MVS predicts that MgHf₂In [P4/mmm, no. 123] has a density of states N(E) averaged over approximately E_F ± 0.4 eV of 0.752 states/eV per atom.